Calculated properties

compound & symmetry & theory & remark & heat of formation [eV per atom] & experiment \\
\hline
orthorhombic In$_3$Ga$_5$Sb$_5$As$_3$ & Pmm2 & PET-MAD-S 1.6 (machine-learned potential) & - & -0.27 & - \\
tetragonal YGa$_3$ & I4/mmm & r²SCAN-L & doubtful: it includes the strain energy of another functional's geometry & -0.47 & - \\
ZrRh2Cu & I4/mmm & r2SCAN & - & -0.58 & - \\
orthorhombic CsLaCdTe$_3$ & Cmcm & r2SCAN & - & -1.39 & - \\
Mg2Hf2Pt4SbAs3 & C2 & SevenNet-l3i5 (machine-learned potential) & - & -0.84 & - \\
cubic BaSi$_2$ & P4$_3$32 & LDA & - & -0.43 & BaSi2 (Pnma): formation enthalpy -36.6 kcal/mol, or -0.529 eV/atom (298 K) \\
Bi2Sb2S3Te3 & P2/m & optB88-vdW & doubtful: it includes the strain energy of another functional's geometry & -0.29 & - \\
NaCl-type HgSe & - & PBEsol+D3(BJ) & - & -0.11 & HgSe (F-43m): formation enthalpy -59.5 kJ/mol (298 K) \\
tetragonal RhNi & I4$_1$/amd & r²SCAN+rVV10 & doubtful: it includes the strain energy of another functional's geometry & 0.05 & - \\
PbGeP2 & I-42d & rSCAN & doubtful: it includes the strain energy of another functional's geometry & 0.07 & - \\
orthorhombic V$_2$TiReS$_8$ & Pmm2 & HSE06+D3(BJ) & - & -1.13 & - \\
tetragonal Ru$_4$AuGa$_5$ & P4/mmm & PET-MAD-S 1.6 (machine-learned potential) & - & -0.31 & - \\